First-principles data

Q: What does GGA-PBEsol give for titanium atoms randomly occupying tantalum lattice sites in elemental tantalum (space group Im-3m, cubic) (N_defects/N_sites = 6.0/100)?
A: The shortest Ti–Ti distance is 2.84 angstrom, the shortest Ti–Ta distance is 2.81 angstrom and the shortest Ta–Ta distance is 2.80 angstrom.

Q: What does HSE give for V_In–3H complex near the interface of a-HfO2 on a-In2O3 (3.0 Å deep in a-In2O3, measured from interface 1) (remark: one site in one model; includes a wider rearrangement of the stack; not checked against measurements)?
A: The E_bind (>0 if bound) with respect to 3 separate H_i at 4.9 Å inside a-In2O3, E_F at the a-In2O3 conduction-band minimum is 0.90 eV.

Task: estimate the RPBE + defect scattering theory result for the rearranged defect originating from C_Al in Al5Mo (space group R-3c, rhombohedral) (relaxed from the 12c Al position) (remark: not checked against measurements; a host atom left its site as it relaxed; another form has nearly the same energy).
Answer: direction-averaged residual resistivity per atomic percent in the dilute limit 53.4 μΩ cm per at.%

Q: What does harmonic transition-state theory on RPBE//rev-vdW-DF2 give for the reaction AlClI* → AlCl* + I* on Al-terminated D023-ZrAl3(110)?
A: The decadic logarithm of the forward rate coefficient in s⁻¹ at 200 °C is 11.4, the decadic logarithm of the forward rate coefficient in s⁻¹ at 300 °C is 11.6, the decadic logarithm of the forward rate coefficient in s⁻¹ at 400 °C is 11.8 and the log10 of the reverse reaction rate per site in s⁻¹ at unit coverages and 300 °C is 10.8.

Task: estimate the HSE06 on r²SCAN geometries result for an O atom (bonded to 2 In and 2 Zn; 3.60 Å from the defect) at an O vacancy holding one H (charge +1; as H on metal; the missing O was bonded to 3 In and 1 Zn; nearest metals In at 2.3 Å, In at 2.4 Å, In at 2.4 Å, Zn at 2.7 Å and In at 2.9 Å) in a-In-Zn-O (cation ratio In:Zn = 2:1) (remark: such values missed their lab check; a learned potential made the glass; the structure isn't a minimum in HSE06; includes a lasting rearrangement of the glass; the sign means little, as η is near 1).
Answer: nuclear quadrupole coupling constant C_Q of ¹⁷O -3.25 MHz

Task: estimate the rev-vdW-DF2//r²SCAN+rVV10 result for the reaction O-H* + AlMe3 → O-AlMe2* + CH4 (first ligand exchange) on hydroxyl-terminated α-Al2O3(0001), 15.3 bridging OH per nm² (slab model with a 1.37 nm² lateral cell) (remark: not checked against measurements).
Answer: overall reaction energy at the best site found, separated reactants to separated products -2.47 eV

Q: What does r²SCAN give for an excess hydrogen atom in a-Cu60Zr40 (single cell, highest saddle of the easiest percolating path, neighbours Cu 1.67, Zr 2.07, Zr 2.14, Zr 2.33 Å, no ZPE) (remark: this method missed its lab check on diffusion barriers; for H in metallic glasses such barriers are mostly above the measured ones; a learned potential made the glass)?
A: The E_a,perm (per atom, vs. H2 gas) is -0.11 eV and the diffusion activation energy is 0.81 eV.

Q: What does GGA-PBEsol give for P on Si's site near Si on V's site in VSi2 (space group P6222) (remark: not checked against measurements)?
A: The formation energy relative to that of off-center P on V's site is -0.32 eV.

Task: estimate the harmonic transition-state theory on rev-vdW-DF2 result for RhCl(PF3)2* → Rh(PF3)2* + Cl* on Rh(211) already carrying 7.9 × 10¹⁴ CH3/cm² (slab area 1.78 × 10⁻¹⁴ cm² per cell) (remark: this method missed its lab check on clean surfaces' barriers; the barrier may be too high, as the path starts above the reactants' lowest state; the saddle has no imaginary mode on a rigid slab; the layer rearranges into a higher form than its reference, and a lower one may exist; the search may have missed a lower arrangement of the layer; may be too fast, as any rise to the separated fragments isn't counted).
Answer: log₁₀ of the reaction probability per gas-surface collision at 300 °C, without blocking by the layer -4.6

Q: What does transition-state theory on RPBE with PBEsol's prefactor give for one Zr adatom at the A step of Pt(111), the step with a square microfacet (remark: the same calculation in r2SCAN+rVV10 missed its lab check on barriers; the adatom is metastable, as it's lower once it enters or rearranges the surface; the prefactor is assumed, and may be tenfold off; only a scale, as the barrier is under 3 kT)?
A: The rate constant k(25 °C) per path for descent of the step by the exchange mechanism is 1e+12 s⁻¹, the rate constant k(100 °C) per path for descent of the step by the exchange mechanism is 1.2e+12 s⁻¹, the rate constant k(250 °C) per path for descent of the step by the exchange mechanism is 1.6e+12 s⁻¹ and the rate constant k(400 °C) per path for descent of the step by the exchange mechanism is 1.8e+12 s⁻¹.

Q: What does HSE06 ΔSCF on r²SCAN geometries give for a Ga atom (neighbours O at 1.92, 1.93, 1.98 and 2.06 Å; H at 1.66 Å; nearest metal Zn at 2.88 Å; 1.66 Å from the defect) at an O vacancy holding one H (charge +1; as H on metal; the missing O was bonded to 1 In, 1 Ga and 1 Zn; nearest metals Zn at 2.0 Å, Ga at 2.0 Å, In at 2.9 Å, Ga at 3.1 Å and Ga at 3.2 Å) in amorphous In-Ga-Zn oxide (In:Ga:Zn = 1:2:1) (remark: not checked against measurements; a learned potential made the glass; without the cell's charged background, about 0.2 eV higher per unit of positive charge)?
A: The Ga 2p chemical shift in binding energy, referenced to the average of all Ga sites in the defect-free film is 0.40 eV.

Task: estimate the HSE result for a Cu-for-Si substitution (Cu_Si) in disilicon dinitride oxide (space group Cmc2_1, orthorhombic) (overall spin moment 3 μB when the defect charge is 0, 2 μB when it is -1) (remark: the carrier moves to other atoms on the way, and a lower barrier may exist; such barriers missed their lab check, and real ones can be far lower).
Answer: classical hole-capture energy barrier from the crossing of the configuration-coordinate curves, initial charge -1 0.17 eV and Marcus-theory energy barrier to hole capture, initial charge -1 0.07 eV